Calculations on Ruddlesden-Popper Sr2TiO4 with 1 La for Sr and 1 Na for Sr in 4 formula units (lowest arrangement found, stress-free, space group Cm, the ideal Ruddlesden-Popper cell's axes a ≤ b, single domain at 0 K and fixed strain) with LDA (remark: the same calculation in r2SCAN+rVV10 missed its lab check; seems to include a switch that may be irreversible; the cell is polar, so this may be a frozen ferroelectric's response) yield a permittivity between fields of ±1 MV/cm (along a) of 99.4, a polarization induced by 1 MV/cm (along a) of 8.72 μC/cm² and an energy density stored at 1 MV/cm (along a) of 2.37 J/cm³.
Calculations on rutile-phase TiO2 containing 1 Al in place of Ti and 1 F in place of O per 8 formula units (most stable configuration found, pseudomorphic (110) film on IrO2, Cm symmetry, parent rutile axes a ≤ b, monodomain, 0 K, fixed strain) with r2SCAN+rVV10 with PBEsol's Born charges and ε∞ (remark: this method missed its lab check; the cell is polar, so this may be a frozen ferroelectric's response; undoped rutile TiO2 comes out much too soft) yield a permittivity between fields of ±1 MV/cm (normal to the film) of 91.6, a polarization induced by 1 MV/cm (normal to the film, in the stiffer sense) of 7.76 μC/cm² and an energy density stored at 1 MV/cm (normal to the film, in the stiffer sense) of 3.76 J/cm³.
Calculations on rutile-structured TiO2 with Ti-site Si substitution (1 in 8 f.u.) (film orientation: (101), in-plane lattice: clamped to RuO2, space group: P-1, axes: ideal rutile cell, single domain, temperature: 0 K, fixed strain) with PBEsol (remark: the same calculation in r2SCAN+rVV10 missed its lab check; undoped rutile TiO2 comes out much too soft) yield a permittivity between fields of ±1 MV/cm (normal to the film) of 121, a polarization induced by 1 MV/cm (normal to the film) of 10.66 μC/cm² and an energy density stored at 1 MV/cm (normal to the film) of 5.22 J/cm³.
With PBEsol, we obtain for perovskite-type PbHfO3 (single-domain R3c phase at 0 K, strain fixed at the stress-free geometry, pseudocubic a ≤ b ≤ c) (remark: not checked against measurements; the cell is polar, so this may be a frozen ferroelectric's response) a permittivity between fields of ±1 MV/cm (along c) of 82.1, a polarization induced by 1 MV/cm (along c, in the stiffer sense) of 5.74 μC/cm², an energy density stored at 1 MV/cm (along c, in the stiffer sense) of 2.72 J/cm³, a polarization induced by 1 MV/cm (along c, in the softer sense) of 8.63 μC/cm² and an energy density stored at 1 MV/cm (along c, in the softer sense) of 4.75 J/cm³.
With r2SCAN+rVV10 with PBEsol's Born charges and ε∞, we obtain for anatase TiO2 ((100) film at -0.5% biaxial strain, space group Imma, the ideal anatase cell's axes, single domain at 0 K and fixed strain) (remark: this method missed its lab check) a permittivity between fields of ±1 MV/cm (normal to the film) of 60.3, a polarization induced by 1 MV/cm (normal to the film) of 5.25 μC/cm² and an energy density stored at 1 MV/cm (normal to the film) of 2.61 J/cm³.
Calculations on perovskite-type CdZrO3 (single-domain R3c phase at 0 K, strain fixed at the stress-free geometry, pseudocubic a ≤ b ≤ c) with LDA (remark: not checked against measurements) yield a permittivity between fields of ±1 MV/cm (along c) of 26.3, a polarization induced by 1 MV/cm (along c, in the stiffer sense) of 2.22 μC/cm², an energy density stored at 1 MV/cm (along c, in the stiffer sense) of 1.11 J/cm³, a polarization induced by 1 MV/cm (along c, in the softer sense) of 2.25 μC/cm² and an energy density stored at 1 MV/cm (along c, in the softer sense) of 1.11 J/cm³.
Calculations on Zr-doped SrTiO3 perovskite (1 Zr replacing Ti per 4 f.u.) (pseudomorphic (001) film on SrMoO3, P1 structure, pseudocubic setting a ≤ b, monodomain, 0 K, strain held fixed) with LDA (remark: the same calculation in r2SCAN+rVV10 missed its lab check; for one orientation of the dopants; seems to include a switch that may be irreversible; the cell is polar, so this may be a frozen ferroelectric's response; omits the quantum motion that keeps real SrTiO3 non-polar) yield a permittivity between fields of ±1 MV/cm (normal to the film) of 200, a polarization induced by 1 MV/cm (normal to the film, in the stiffer sense) of 4.49 μC/cm² and an energy density stored at 1 MV/cm (normal to the film, in the stiffer sense) of 2.17 J/cm³.
Calculations on perovskite BaTiO3 with 2 Zr for Ti in 8 formula units (one quasi-random cell, stress-free, space group Cm, pseudocubic axes a ≤ b ≤ c, single domain at 0 K and fixed strain) with LDA (remark: the same calculation in r2SCAN+rVV10 missed its lab check; seems to include a switch that may be irreversible; the cell is polar, so this may be a frozen ferroelectric's response) yield a permittivity between fields of ±1 MV/cm (along b) of 176, a polarization induced by 1 MV/cm (along b, in the stiffer sense) of 4.57 μC/cm², an energy density stored at 1 MV/cm (along b, in the stiffer sense) of 2.19 J/cm³, a polarization induced by 1 MV/cm (along b, in the softer sense) of 26.44 μC/cm² and an energy density stored at 1 MV/cm (along b, in the softer sense) of 3.32 J/cm³.
Calculations on perovskite-type SrSnO3 (biaxially strained (001) film, ε = +1%, Pnma structure, apc ≤ bpc, single domain, clamped (constant strain), T = 0 K) with LDA (remark: not checked against measurements) yield a permittivity between fields of ±1 MV/cm (normal to the film) of 16.2, a polarization induced by 1 MV/cm (normal to the film) of 1.35 μC/cm² and an energy density stored at 1 MV/cm (normal to the film) of 0.67 J/cm³.
With LDA, we obtain for a rutile TiO2 supercell (8 formula units) with 2 Al and 2 Sb substituting for Ti atoms (lowest arrangement found, stress-free, space group Cmmm, the ideal rutile cell's axes a ≤ b, single domain at 0 K and fixed strain) (remark: the same calculation in r2SCAN+rVV10 missed its lab check; undoped rutile TiO2 comes out much too soft) a permittivity between fields of ±1 MV/cm (along c) of 68.4, a polarization induced by 1 MV/cm (along c) of 5.97 μC/cm² and an energy density stored at 1 MV/cm (along c) of 2.93 J/cm³.
Calculations on perovskite SrTiO3 with 1 Al for Ti and 1 interstitial H in 8 formula units (lowest arrangement found, stress-free, space group P1, pseudocubic axes a ≤ b ≤ c, single domain at 0 K and fixed strain) with LDA (remark: the same calculation in r2SCAN+rVV10 missed its lab check; the cell is polar, so this may be a frozen ferroelectric's response; omits the quantum motion that keeps real SrTiO3 non-polar) yield a permittivity between fields of ±1 MV/cm (along c) of 131, a polarization induced by 1 MV/cm (along c, in the stiffer sense) of 11.46 μC/cm², an energy density stored at 1 MV/cm (along c, in the stiffer sense) of 4.75 J/cm³, a polarization induced by 1 MV/cm (along c, in the softer sense) of 11.48 μC/cm² and an energy density stored at 1 MV/cm (along c, in the softer sense) of 4.75 J/cm³.
With r2SCAN+rVV10 with PBEsol's Born charges and ε∞, we obtain for anatase TiO2 with 1 N for O and 1 interstitial H in 16 formula units (lowest arrangement found, stress-free, space group Pm, the ideal anatase cell's axes a ≤ b, single domain at 0 K and fixed strain) (remark: this method missed its lab check) a permittivity between fields of ±1 MV/cm (along b) of 58.5, a polarization induced by 1 MV/cm (along b) of 5.09 μC/cm² and an energy density stored at 1 MV/cm (along b) of 2.53 J/cm³.
With r2SCAN+rVV10 with PBEsol's Born charges and ε∞, we obtain for (In, Cl) co-doped anatase TiO2 (1 In_Ti + 1 Cl_O in 8 f.u.) (space group P1, lowest-energy configuration sampled, fully relaxed at zero pressure, a ≤ b in the parent anatase frame, single domain, strain held fixed, 0 K) (remark: this method missed its lab check; functionals give different forms of the anatase cell; functionals disagree on how polar it is) a permittivity between fields of ±1 MV/cm (along a) of 31.6, a polarization induced by 1 MV/cm (along a, in the stiffer sense) of 2.67 μC/cm², an energy density stored at 1 MV/cm (along a, in the stiffer sense) of 1.33 J/cm³, a polarization induced by 1 MV/cm (along a, in the softer sense) of 2.74 μC/cm² and an energy density stored at 1 MV/cm (along a, in the softer sense) of 1.38 J/cm³.
With PBEsol, we obtain for perovskite SrTiO3:In,F (1 In_Ti + 1 F_O per 4 f.u.) (lowest-energy configuration found, zero stress, space group P1, pseudocubic axes a ≤ b ≤ c, single-domain response at 0 K and constant strain) (remark: the same calculation in r2SCAN+rVV10 missed its lab check; the cell is polar, so this may be a frozen ferroelectric's response; omits the quantum motion that keeps real SrTiO3 non-polar) a permittivity between fields of ±1 MV/cm (along a) of 89.6, a polarization induced by 1 MV/cm (along a, in the stiffer sense) of 6.77 μC/cm², an energy density stored at 1 MV/cm (along a, in the stiffer sense) of 3.02 J/cm³, a polarization induced by 1 MV/cm (along a, in the softer sense) of 8.91 μC/cm² and an energy density stored at 1 MV/cm (along a, in the softer sense) of 4.20 J/cm³.
Calculations on Zr-doped SrTiO3 perovskite (1 Zr replacing Ti per 4 f.u.) ((001)-oriented film under -3% epitaxial strain, P4 symmetry, pseudocubic axes a ≤ b, monodomain at 0 K and fixed strain) with LDA (remark: the same calculation in r2SCAN+rVV10 missed its lab check; for one orientation of the dopants; the cell is polar, so this may be a frozen ferroelectric's response; omits the quantum motion that keeps real SrTiO3 non-polar) yield a permittivity between fields of ±1 MV/cm (normal to the film) of 40.2, a polarization induced by 1 MV/cm (normal to the film, in the stiffer sense) of 3.38 μC/cm² and an energy density stored at 1 MV/cm (normal to the film, in the stiffer sense) of 1.68 J/cm³.
With LDA, we obtain for perovskite-type CaZrO3 ((111) epilayer, in-plane strain -2%, space group P21/c, pseudocubic a ≤ b ≤ c, monodomain, strain clamped, T = 0 K) (remark: not checked against measurements) a permittivity between fields of ±1 MV/cm (normal to the film) of 35.8, a polarization induced by 1 MV/cm (normal to the film) of 3.08 μC/cm² and an energy density stored at 1 MV/cm (normal to the film) of 1.55 J/cm³.
With LDA, we obtain for perovskite-type SrTiO3 ((111) epilayer, in-plane strain -3%, space group C2/m, pseudocubic a ≤ b ≤ c, monodomain, strain clamped, T = 0 K) (remark: the same calculation in r2SCAN+rVV10 missed its lab check; omits the quantum motion that keeps real SrTiO3 non-polar) a permittivity between fields of ±1 MV/cm (normal to the film) of 157, a polarization induced by 1 MV/cm (normal to the film) of 13.85 μC/cm² and an energy density stored at 1 MV/cm (normal to the film) of 6.35 J/cm³.
Calculations on Hf-doped SrTiO3 perovskite (1 Hf replacing Ti per 4 f.u.) ((001)-oriented film under -2% epitaxial strain, P4 symmetry, pseudocubic axes a ≤ b, monodomain at 0 K and fixed strain) with LDA (remark: the same calculation in r2SCAN+rVV10 missed its lab check; for one orientation of the dopants; the cell is polar, so this may be a frozen ferroelectric's response; omits the quantum motion that keeps real SrTiO3 non-polar) yield a permittivity between fields of ±1 MV/cm (normal to the film) of 43.1, a polarization induced by 1 MV/cm (normal to the film, in the stiffer sense) of 3.46 μC/cm² and an energy density stored at 1 MV/cm (normal to the film, in the stiffer sense) of 1.70 J/cm³.
Calculations on (Al, H) co-doped rutile TiO2 (1 Ti-site Al and 1 interstitial H in 8 f.u.) (coherent (101) epitaxy on IrO2, most stable of the configurations tested, P1, ideal rutile setting, single-domain state at 0 K, strain held fixed) with r2SCAN+rVV10 with PBEsol's Born charges and ε∞ (remark: this method missed its lab check; for one orientation of the dopants; the cell is polar, so this may be a frozen ferroelectric's response; undoped rutile TiO2 comes out much too soft) yield a permittivity between fields of ±1 MV/cm (normal to the film) of 124, a polarization induced by 1 MV/cm (normal to the film, in the stiffer sense) of 9.50 μC/cm² and an energy density stored at 1 MV/cm (normal to the film, in the stiffer sense) of 4.57 J/cm³.
Calculations on a (100)-oriented TiO2/HfO2 superlattice in the rutile structure (2 and 2 cation planes in turn, stress-free, space group Pc, the ideal rutile cell's axes, single domain at 0 K and fixed strain) with r2SCAN+rVV10 with PBEsol's Born charges and ε∞ (remark: this method missed its lab check; the cell is polar, so this may be a frozen ferroelectric's response; undoped rutile TiO2 comes out much too soft) yield a permittivity between fields of ±1 MV/cm (normal to the layers) of 36.4, a polarization induced by 1 MV/cm (normal to the layers) of 3.13 μC/cm² and an energy density stored at 1 MV/cm (normal to the layers) of 1.57 J/cm³.
Calculations on Al/V co-substituted rutile TiO2 (1 Al and 1 V per 8 f.u., each replacing one Ti) (lowest-energy configuration found, relaxed to zero stress, space group P1, ideal rutile axes with a ≤ b, single domain at 0 K and constant strain) with r2SCAN+rVV10 with PBEsol's Born charges and ε∞ (remark: this method missed its lab check; the cell is polar, so this may be a frozen ferroelectric's response; undoped rutile TiO2 comes out much too soft) yield a permittivity between fields of ±1 MV/cm (along c) of 63.0, a polarization induced by 1 MV/cm (along c, in the stiffer sense) of 5.46 μC/cm², an energy density stored at 1 MV/cm (along c, in the stiffer sense) of 2.73 J/cm³, a polarization induced by 1 MV/cm (along c, in the softer sense) of 5.52 μC/cm² and an energy density stored at 1 MV/cm (along c, in the softer sense) of 2.76 J/cm³.
With r2SCAN+rVV10 with PBEsol's Born charges and ε∞, we obtain for Al-substituted rutile TiO2 (8-f.u. supercell, 2 Al_Ti, 1 oxygen vacancy) (most stable of the arrangements considered, (101) epilayer, -1% equibiaxial strain, symmetry P1, directions of the ideal rutile lattice, one domain at 0 K, strain held constant) (remark: this method missed its lab check; undoped rutile TiO2 comes out much too soft) a permittivity between fields of ±1 MV/cm (normal to the film) of 57.3, a polarization induced by 1 MV/cm (normal to the film, in the stiffer sense) of 4.88 μC/cm² and an energy density stored at 1 MV/cm (normal to the film, in the stiffer sense) of 2.40 J/cm³.
With LDA, we obtain for perovskite SrTiO3 with 1 substitutional Sc_Ti and 1 interstitial H in 4 formula units (lowest-energy configuration found, zero stress, space group P1, pseudocubic axes a ≤ b ≤ c, single-domain response at 0 K and constant strain) (remark: the same calculation in r2SCAN+rVV10 missed its lab check; the cell is polar, so this may be a frozen ferroelectric's response; omits the quantum motion that keeps real SrTiO3 non-polar) a permittivity between fields of ±1 MV/cm (along b) of 90.2, a polarization induced by 1 MV/cm (along b, in the stiffer sense) of 7.75 μC/cm², an energy density stored at 1 MV/cm (along b, in the stiffer sense) of 3.39 J/cm³, a polarization induced by 1 MV/cm (along b, in the softer sense) of 8.05 μC/cm² and an energy density stored at 1 MV/cm (along b, in the softer sense) of 3.52 J/cm³.
With r2SCAN+rVV10 with PBEsol's Born charges and ε∞, we obtain for oxygen-deficient Al-doped rutile TiO2 (4 Ti-site Al and 2 O vacancies in 8 f.u.) (lowest-energy configuration found, relaxed to zero stress, space group P1, ideal rutile axes with a ≤ b, single domain at 0 K and constant strain) (remark: this method missed its lab check; the rutile cell is probably only metastable; undoped rutile TiO2 comes out much too soft) a permittivity between fields of ±1 MV/cm (along b) of 26.2, a polarization induced by 1 MV/cm (along b, in the stiffer sense) of 2.20 μC/cm², an energy density stored at 1 MV/cm (along b, in the stiffer sense) of 1.09 J/cm³, a polarization induced by 1 MV/cm (along b, in the softer sense) of 2.25 μC/cm² and an energy density stored at 1 MV/cm (along b, in the softer sense) of 1.13 J/cm³.
Calculations on rutile-structured TiO2 with Ti-site Ge substitution (2 in 8 f.u.) (one stress-free SQS cell, Cm symmetry, axes of ideal rutile with a ≤ b, monodomain, T = 0 K, fixed strain) with r2SCAN+rVV10 with PBEsol's Born charges and ε∞ (remark: this method missed its lab check; functionals disagree on whether it's polar; undoped rutile TiO2 comes out much too soft) yield a permittivity between fields of ±1 MV/cm (along b) of 154, a polarization induced by 1 MV/cm (along b, in the stiffer sense) of 13.19 μC/cm², an energy density stored at 1 MV/cm (along b, in the stiffer sense) of 5.30 J/cm³, a polarization induced by 1 MV/cm (along b, in the softer sense) of 13.93 μC/cm² and an energy density stored at 1 MV/cm (along b, in the softer sense) of 5.37 J/cm³.
Calculations on Ruddlesden-Popper Ba2HfO4 ((001) film at 0% biaxial strain, space group I4/mmm, the ideal Ruddlesden-Popper cell's axes a ≤ b, single domain at 0 K and fixed strain) with LDA (remark: not checked against measurements) yield a permittivity between fields of ±1 MV/cm (normal to the film) of 18.8, a polarization induced by 1 MV/cm (normal to the film) of 1.57 μC/cm² and an energy density stored at 1 MV/cm (normal to the film) of 0.79 J/cm³.
Calculations on Te-doped anatase TiO2 (3 Te replacing Ti per 8 f.u.) (one SQS realization, zero-stress geometry, s.g. P1, axes in the parent anatase setting with a ≤ b, fixed-cell monodomain response at 0 K) with LDA (remark: the same calculation in r2SCAN+rVV10 missed its lab check; the anatase cell is partly reconstructed; the cell is polar, so this may be a frozen ferroelectric's response) yield a permittivity between fields of ±1 MV/cm (along c) of 41.8, a polarization induced by 1 MV/cm (along c, in the stiffer sense) of 3.57 μC/cm², an energy density stored at 1 MV/cm (along c, in the stiffer sense) of 1.77 J/cm³, a polarization induced by 1 MV/cm (along c, in the softer sense) of 3.65 μC/cm² and an energy density stored at 1 MV/cm (along c, in the softer sense) of 1.83 J/cm³.
Calculations on rutile TiO2 ((101) film strained 50% of the way to the lattice of IrO2, space group P21/c, the ideal rutile cell's axes, single domain at 0 K and fixed strain) with LDA (remark: the same calculation in r2SCAN+rVV10 missed its lab check; undoped rutile TiO2 comes out much too soft) yield a permittivity between fields of ±1 MV/cm (normal to the film) of 230, a polarization induced by 1 MV/cm (normal to the film) of 20.27 μC/cm² and an energy density stored at 1 MV/cm (normal to the film) of 9.22 J/cm³.
Calculations on perovskite-type PbTiO3 ((001) film at +3% biaxial strain, space group Amm2, pseudocubic axes a ≤ b, single domain at 0 K and fixed strain) with LDA (remark: the same calculation in r2SCAN+rVV10 missed its lab check; functionals give different space groups; the cell is polar, so this may be a frozen ferroelectric's response) yield a permittivity between fields of ±1 MV/cm (normal to the film) of 113, a polarization induced by 1 MV/cm (normal to the film) of 9.89 μC/cm² and an energy density stored at 1 MV/cm (normal to the film) of 4.91 J/cm³.
Calculations on anatase TiO2 with 1 Mg for Ti and 2 interstitial H in 8 formula units (lowest arrangement found, stress-free, space group P1, the ideal anatase cell's axes a ≤ b, single domain at 0 K and fixed strain) with r2SCAN+rVV10 with PBEsol's Born charges and ε∞ (remark: this method missed its lab check) yield a permittivity between fields of ±1 MV/cm (along b) of 61.8, a polarization induced by 1 MV/cm (along b, in the stiffer sense) of 4.90 μC/cm², an energy density stored at 1 MV/cm (along b, in the stiffer sense) of 2.33 J/cm³, a polarization induced by 1 MV/cm (along b, in the softer sense) of 5.87 μC/cm² and an energy density stored at 1 MV/cm (along b, in the softer sense) of 2.86 J/cm³.
Calculations on rutile-phase TiO2 containing 1 Sc in place of Ti and 1 F in place of O per 8 formula units (lowest-energy config. found, zero-stress cell, s.g. Imm2, ideal-rutile axes a ≤ b, monodomain, const. strain, 0 K) with LDA (remark: the same calculation in r2SCAN+rVV10 missed its lab check; undoped rutile TiO2 comes out much too soft) yield a permittivity between fields of ±1 MV/cm (along b) of 93.4, a polarization induced by 1 MV/cm (along b, in the stiffer sense) of 8.07 μC/cm², an energy density stored at 1 MV/cm (along b, in the stiffer sense) of 3.98 J/cm³, a polarization induced by 1 MV/cm (along b, in the softer sense) of 8.29 μC/cm² and an energy density stored at 1 MV/cm (along b, in the softer sense) of 4.15 J/cm³.
With PBEsol, we obtain for rutile-structured TiO2 with Ti-site Si substitution (1 in 8 f.u.) (stress-free, space group C2/m, the ideal rutile cell's axes a ≤ b, single domain at 0 K and fixed strain) (remark: the same calculation in r2SCAN+rVV10 missed its lab check; undoped rutile TiO2 comes out much too soft) a permittivity between fields of ±1 MV/cm (along c) of 137, a polarization induced by 1 MV/cm (along c) of 12.07 μC/cm² and an energy density stored at 1 MV/cm (along c) of 5.74 J/cm³.